Simulation summary

[BLYP] trigonal Nb2W4Mo3(10-10) surface (P-3m1), 7.8 Å film: electronic density of states near the Fermi level (within about 0.2 eV) = 0.878 states/eV per atom
[HSE06] monoclinic Ti5FeN6(010) surface (C2/m), 13.4 Å film (remark: not the ground state): electronic density of states near the Fermi level (within about 0.2 eV) = 0.201 states/eV per atom, spin polarization P close to the Fermi level = -5.57 %, maximum site-projected spin moment = 3.580 μ_B